Simulation summary

## Hf-site Al in free-standing 1T-HfS2 single layer
rev-vdW-DF2 results
remark: depends on the cell's size; a carrier spreads over the cell; a lower bound, as the guest's own compounds aren't counted; not checked against measurements
formation energy at q = 0 under hafnium-rich conditions with face-centered cubic aluminum as the Al source: 3.05 eV
formation energy at q = 0 under sulfur-rich conditions with face-centered cubic aluminum as the Al source: -1.67 eV

## Ti adatom on a freestanding InSe monolayer
HSE06 results
remark: not checked against measurements
formation energy in the 0 charge state from hcp Ti: 1.82 eV

## antimony atom replacing tungsten in a free-standing 2H-WSe2 monolayer
HSE06 results
remark: a lower bound, as the guest's own compounds aren't counted; not checked against measurements
E_form (neutral, W-rich, solid Sb reservoir): 5.02 eV
E_form (neutral, Se-rich, solid Sb reservoir): 3.08 eV

## gallium atom replacing tungsten in a free-standing 2H-WS2 monolayer
rev-vdW-DF2 results
remark: a lower bound, as the guest's own compounds aren't counted; not checked against measurements
E_form (neutral, W-rich, solid Ga reservoir): 4.75 eV
E_form (neutral, S-rich, solid Ga reservoir): 2.26 eV

## substitutional N at the S site in a freestanding 2H-MoS2 monolayer under a tensile biaxial strain of 2%
r²SCAN+rVV10 results
remark: not checked against measurements
charge-neutral formation energy with respect to N2 gas and α-sulfur: 2.02 eV

## CO_Te defect in free-standing single-layer 2H-MoTe2
rev-vdW-DF2 results
remark: not checked against measurements
formation energy when neutral (from graphite, O2 gas and solid Te): 0.01 eV

## Se-site As in free-standing 1T-ZrSe2 single layer
r²SCAN+rVV10 results
remark: depends on the cell's size; a lower bound, as the guest's own compounds aren't counted; not checked against measurements
E_form (neutral, Zr-rich, solid As reservoir): 0.10 eV
E_form (neutral, Se-rich, solid As reservoir): 2.34 eV

## Sn on B's site in free-standing monolayer h-BN
HSE06 results
remark: depends on the cell's size; not checked against measurements
formation energy when neutral (from α-Sn and α-B): 6.14 eV

## C on Se's site in free-standing monolayer 2H-MoSe2
r²SCAN+rVV10 results
remark: a lower bound, as the guest's own compounds aren't counted; not checked against measurements
ΔHf of the neutral defect, Mo-rich, C referenced to graphite: 2.28 eV
ΔHf of the neutral defect, Se-rich, C referenced to graphite: 3.30 eV

## Br on Se's site in free-standing monolayer 1T-HfSe2
HSE06 results
remark: depends on the cell's size; not checked against measurements
charge-neutral formation energy, solid Br and solid Se references: 0.28 eV

## Ni interstitial impurity inside a free-standing octahedral (1T) PtSe2 monolayer
HSE06 results
remark: a hybrid suits the metal reservoir poorly; not checked against measurements
formation energy of the neutral defect relative to bulk fcc Ni: 1.51 eV

## C_O in free-standing monolayer SnO
rev-vdW-DF2 results
remark: a lower bound, as the guest's own compounds aren't counted; not checked against measurements
ΔHf of the neutral defect, Sn-rich, C referenced to graphite: 4.22 eV
ΔHf of the neutral defect, O-rich, C referenced to graphite: 6.84 eV

## Al_Ga in free-standing monolayer GaS
r²SCAN+rVV10 results
remark: not checked against measurements
formation energy when neutral (from fcc Al and solid Ga): -0.56 eV

## free-standing monolayer phosphorene with an Fe adatom
HSE06 results
remark: the same atoms are lower as another defect; a hybrid suits the metal reservoir poorly; not checked against measurements
formation energy of the neutral defect relative to bulk bcc Fe: 1.59 eV